Computed values

LDA on r2SCAN+rVV10 geometries run on zero-bias junction of FE Hf0.5Zr0.5O2(001) (Pca2_1) with N-terminated TiN(111) on both sides, 8 cation planes thick, ordered alloy, rock-salt TiN strained to fit the film, abrupt single-domain model, polarization counted from cubic fluorite, with 1/2 O removed for each outermost cation at its top interface, at the bottom electrode (remark: the same calculation in r2SCAN+rVV10 missed its lab check; an electrode reconstructed; includes any change in the interface's bonding) finished: change in electron Schottky barrier height on polarization reversal (P away from minus toward the electrode) = -1.68 eV
RPBE on r2SCAN+rVV10 geometries run on ferroelectric Pca2_1 Hf0.5Zr0.5O2(001) film sandwiched between Mo(110) electrodes under short-circuit conditions, 8 cation planes thick, ordered alloy, bcc Mo strained to fit the film, abrupt single-domain model, polarization counted from cubic fluorite, with 1/2 F added for each outermost cation at its top interface, at the top electrode (remark: the same calculation in r2SCAN+rVV10 missed its lab check; includes any change in the interface's bonding) finished: change in electron Schottky barrier height on polarization reversal (P away from minus toward the electrode) = -0.48 eV